First-principles data

PBE+D3(BJ) run on Ca₃SiGe₅ (R3), biaxially strained by -2.4% in the (0001) plane finished: computed band gap Eg = 0.0 eV